DFT results

At the PBE level, Tm2LaNi2Sn7 (space group Cmmm, orthorhombic) shows an enthalpy of formation of -0.47 eV per atom. According to optB88-vdW, InGaSeTe (space group P4mm, tetragonal) has a ⟨vF⟩ of 7.855 10⁵ m/s. At the PBE level, Li2TaNbO6 (space group R3, rhombohedral) ((0001) plane strained biaxially by +1.2%) shows an ε⊥ (normal to the (0001) plane) of -0.659 %. At the LDA level, simple cubic germanium (space group Pm-3m, cubic) shows a density of states within about 0.2 eV of the Fermi energy of 0.459 states/eV per atom and a ⟨vF⟩ of 14.31 10⁵ m/s.